Computed values

Compound, Symmetry, Method, Result
YScTe2Se2, P-1, DFT-HSE06, theoretical band gap 0.65 eV
cesium mercury thallium germanide Cs6HgTl6Ge6, R-3, DFT-PBEsol, magnetization M 0.00 μB per atom